Task: estimate the r²SCAN result for the (100) surface of B19 MoRh (space group Pmma) (13.1 Å film).
Answer: work function φ 4.6 eV